Computed values

| Formula | System | Theory | Remark | Result |
|---|---|---|---|---|
| Nb | Au–vacancy pair moving on the Nb sublattice, path: the lowest for long-range travel | DFT-PBEsol | this method makes the host too soft in shear; an unconfirmed saddle; this method missed its lab check | migration barrier at a hydrostatic volume change of -1.5% 1.015 eV; migration barrier at a hydrostatic volume change of +1.5% 0.988 eV; migration barrier at -2% biaxial strain in the (110) plane in the most favourable orientation 0.905 eV; migration barrier at +2% biaxial strain in the (110) plane in the most favourable orientation 0.936 eV; migration barrier at -1% strain under uniaxial stress along [100] in the most favourable orientation 1.004 eV; migration barrier at +1% strain under uniaxial stress along [100] in the most favourable orientation 1.008 eV |
| c-BN | Ge diffusing interstitially, path: the lowest for long-range travel, charge 0 | DFT-r2SCAN | not checked against measurements | migration barrier at a hydrostatic volume change of -1.5% 6.046 eV; migration barrier at a hydrostatic volume change of +1.5% 6.067 eV; migration barrier at -2% biaxial strain in the (001) plane in the most favourable orientation 6.617 eV; migration barrier at -1% strain under uniaxial stress along [110] in the most favourable orientation 6.158 eV; migration barrier at +1% strain under uniaxial stress along [110] in the most favourable orientation 6.103 eV |
| sinoite (Si2N2O) | Cu diffusing interstitially, path: the lowest for long-range travel along one line, charge 0 | DFT-r2SCAN | the supercell may bias an open shell's anisotropy; not checked against measurements | migration barrier at a hydrostatic volume change of -1.5% 0.289 eV; migration barrier at a hydrostatic volume change of +1.5% 0.264 eV; migration barrier at -2% biaxial strain in the (001) plane 0.385 eV; migration barrier at +2% biaxial strain in the (001) plane 0.195 eV; migration barrier at -1% strain under uniaxial stress along [100] 0.298 eV; migration barrier at +1% strain under uniaxial stress along [100] 0.267 eV |